Computed values

At the r²SCAN+rVV10 level, hexagonal cadmium sulfide (0001)B on top of cubic indium phosphide (111)A, fit 2 shows a work of separation of 1.65 J/m², a shortest distance across of 2.50 Å and an interface dipole of -0.0640 eV.

At the HSE06 with r²SCAN's spin-orbit shift level, In2Se3-oct/molybdenum ditelluride bilayer (remark: unreliable, as it has next to no gap) shows a calculated lower sheet's gap of 1.37 eV and a calculated upper sheet's gap of 1.50 eV.

At the r²SCAN+rVV10 with HSE06 band edges level, Fm-3m KBr(100) on P4/nmm LaSF(001) shows a valence offset (film less substrate) of -0.285 eV and a conduction offset (film less substrate) of 2.88 eV.

At the r²SCAN+rVV10 with HSE06 band edges level, Co2Si-type dinickel germanide (101) on monoclinic barium dititanate (101̄) (remark: this method failed a lab check: a barrier's change between two metals on one substrate) shows an electron barrier of 1.22 eV and a hole barrier of 2.35 eV.

At the r²SCAN+rVV10 level, orthorhombic Na₃AgO₂(110) on top of cubic barium stannate (100) shows a work of separation of 2.16 J/m², a shortest distance across of 1.98 Å and an interface dipole of -2.07 eV.

According to r²SCAN+rVV10 with HSE06 band edges, Fm-3m Ca(111) on P-3m1 MgBr2(0001) (remark: this method failed a lab check: a barrier's change between two metals on one substrate) has an electron barrier of -0.0808 eV and a hole barrier of 5.54 eV.

According to r²SCAN+rVV10, tetragonal MnGa(001) on top of orthorhombic lanthanum scandate (100) (remark: this method failed a lab check: work of separation) has a work of separation of 1.52 J/m².

According to r²SCAN+rVV10, P63/mmc Re(0001) on P-3m1 Pr2O2S(0001) has a shortest distance across of 1.97 Å and an interface dipole of 2.08 eV.

At the r²SCAN+rVV10 level, tetragonal CuMnAs(110) on top of hexagonal Ti₂GaC(0001) shows a shortest distance across of 2.56 Å.

According to r²SCAN+rVV10 with HSE06 band edges, hexagonal Nb₂AlC(101̄0) on zircon-type calcium chromate (100) (remark: this method failed a lab check: a barrier's change between two metals on one substrate) has an electron barrier of 0.212 eV and a hole barrier of 3.35 eV.

At the r²SCAN+rVV10 with HSE06 band edges level, the cubic chromium nitride (100)/trigonal tellurium(101̄0) interface shows a valence offset (film less substrate) of -0.567 eV and a conduction offset (film less substrate) of 0.640 eV.

According to r²SCAN+rVV10, CsCl-type ErMg(110) on top of antifluorite dirhodium phosphide (110) has a work of separation of 3.87 J/m², a shortest distance across of 2.74 Å and a contact potential of -1.22 eV.